HfZrO4 (Pc), O self-interstitial, N↑ − N↓ equivalent to 0 μB at q = +2 and 1 μB at q = +1, higher-lying local minimum at q = +1 | HSE (remark: one charge is never the lowest (negative U); from an extrapolated curve; such values missed their lab check) | relaxation energy in charge state +2, from the equilibrium geometry of charge state +1: 2.68 eV | S (q = +2, from the q = +1 geometry): 38
alpha-Al2O3, H–Mg complex (H_i–Mg_Al), N↑ − N↓ equivalent to 0 μB at q = 0 and 1 μB at q = -1, higher-lying local minimum at q = 0 | r²SCAN (remark: one charge is never the lowest (negative U); from an extrapolated curve; such values missed their lab check) | relaxation energy in charge state -1, from the equilibrium geometry of charge state 0: 4.30 eV
wurtzite ZnO (P6_3mc), Tc substituting for Zn, spin magnetic moments of 2 and 1 μB in charge states +3 and +2, respectively | r²SCAN (remark: the spin is unsure; from an extrapolated curve; such values missed their lab check) | relaxation energy in charge state +2, from the equilibrium geometry of charge state +3: 0.69 eV | S (q = +2, from the q = +3 geometry): 18
CaF2 (Fm-3m), Y substituting for Ca, N↑ − N↓ equivalent to 1 μB at q = 0 and 0 μB at q = -1, higher-lying local minimum at q = 0 | r²SCAN (remark: one charge is never the lowest (negative U); such values missed their lab check) | relaxation energy in charge state 0, from the equilibrium geometry of charge state -1: 1.33 eV | S (q = 0, from the q = -1 geometry): 34 | effective vibrational energy ħΩ of the charge 0 state along the 0/-1 configuration coordinate: 31 meV | relaxation energy in charge state -1, from the equilibrium geometry of charge state 0: 1.22 eV | S (q = -1, from the q = 0 geometry): 30 | effective vibrational energy ħΩ of the charge -1 state along the 0/-1 configuration coordinate: 31 meV
baddeleyite (ZrO2), Cd substituting for Zr, spin magnetic moments of 2 and 1 μB in charge states +2 and +1, respectively | HSE (remark: the same atoms are lower as another defect; from an extrapolated curve; such values missed their lab check) | relaxation energy in charge state +2, from the equilibrium geometry of charge state +1: 1.08 eV | S (q = +2, from the q = +1 geometry): 30
rock salt MgO, Pd substituting for Mg, spin magnetic moments of 0 and 1 μB in charge states +2 and +1, respectively | HISS (remark: such values missed their lab check) | relaxation energy in charge state +2, from the equilibrium geometry of charge state +1: 1.54 eV | S (q = +2, from the q = +1 geometry): 21 | effective vibrational energy ħΩ of the charge +2 state along the +2/+1 configuration coordinate: 70 meV | relaxation energy in charge state +1, from the equilibrium geometry of charge state +2: 1.69 eV | S (q = +1, from the q = +2 geometry): 23 | effective vibrational energy ħΩ of the charge +1 state along the +2/+1 configuration coordinate: 67 meV
2H-AlN, vacancy–Ge complex (Vac_N–Ge_Al), N↑ − N↓ equivalent to 1 μB at q = -1 and 0 μB at q = -2, higher-lying local minimum at q = -2 | r²SCAN (remark: one charge is never the lowest (negative U); a lower electronic state was found; such values missed their lab check) | relaxation energy in charge state -1, from the equilibrium geometry of charge state -2: 0.95 eV | S (q = -1, from the q = -2 geometry): 26 | effective vibrational energy ħΩ of the charge -1 state along the -1/-2 configuration coordinate: 31 meV | relaxation energy in charge state -2, from the equilibrium geometry of charge state -1: 0.81 eV | S (q = -2, from the q = -1 geometry): 22 | effective vibrational energy ħΩ of the charge -2 state along the -1/-2 configuration coordinate: 30 meV
beta-Si3N4, H–vacancy complex (H_i–Vac_N), at the N site with 3 Si neighbors (average distance 1.74 Å), spin moment 1 μB in the -1 charge state and 0 μB in the -2 charge state, with the -1 charge state in a metastable structure | r²SCAN (remark: one charge is never the lowest (negative U); such values missed their lab check) | relaxation energy in charge state -1, from the equilibrium geometry of charge state -2: 0.95 eV | S (q = -1, from the q = -2 geometry): 18 | effective vibrational energy ħΩ of the charge -1 state along the -1/-2 configuration coordinate: 46 meV | relaxation energy in charge state -2, from the equilibrium geometry of charge state -1: 1.02 eV | S (q = -2, from the q = -1 geometry): 17 | effective vibrational energy ħΩ of the charge -2 state along the -1/-2 configuration coordinate: 53 meV
zircon (ZrSiO4), Zr vacancy defect, spin magnetic moments of 0 and 1 μB in charge states -2 and -3, respectively | DD-r²SCAN (remark: a lower electronic state was found; one charge is never the lowest (negative U); such values missed their lab check) | relaxation energy in charge state -2, from the equilibrium geometry of charge state -3: 3.03 eV | relaxation energy in charge state -3, from the equilibrium geometry of charge state -2: 5.00 eV
diamond cubic Si (Fd-3m), Te–S complex (Te_Si–S_Si), spin magnetic moments of 0 and 1 μB in charge states +2 and +1, respectively | HISS (remark: such values missed their lab check) | relaxation energy in charge state +2, from the equilibrium geometry of charge state +1: 0.02 eV | S (q = +2, from the q = +1 geometry): 0.82 | effective vibrational energy ħΩ of the charge +2 state along the +2/+1 configuration coordinate: 30 meV | relaxation energy in charge state +1, from the equilibrium geometry of charge state +2: 0.02 eV | S (q = +1, from the q = +2 geometry): 0.76 | effective vibrational energy ħΩ of the charge +1 state along the +2/+1 configuration coordinate: 28 meV
zinc-blende GaP (F-43m), interstitial H, net spin 1 μB at charge 0 and 0 μB at charge -1, in a metastable form at charge -1 | DD-r²SCAN (remark: one charge is never the lowest (negative U); such values missed their lab check) | relaxation energy in charge state 0, from the equilibrium geometry of charge state -1: 0.26 eV | S (q = 0, from the q = -1 geometry): 14 | effective vibrational energy ħΩ of the charge 0 state along the 0/-1 configuration coordinate: 18 meV | relaxation energy in charge state -1, from the equilibrium geometry of charge state 0: 0.25 eV | S (q = -1, from the q = 0 geometry): 13 | effective vibrational energy ħΩ of the charge -1 state along the 0/-1 configuration coordinate: 18 meV
β-Ga2O3 (C2/m), N on O's site next to a vacancy of O, on the O site with 4 Ga neighbours at a mean 2.01 Å and the O site with 3 Ga neighbours at a mean 1.87 Å, net spin 0 μB at charge +3 and 1 μB at charge +2 | HSE (remark: a lower electronic state was found; the pair isn't bound at some charges; such values missed their lab check) | relaxation energy in charge state +3, from the equilibrium geometry of charge state +2: 2.32 eV | S (q = +3, from the q = +2 geometry): 31 | effective vibrational energy ħΩ of the charge +3 state along the +3/+2 configuration coordinate: 74 meV | effective vibrational energy ħΩ of the charge +2 state along the +3/+2 configuration coordinate: 34 meV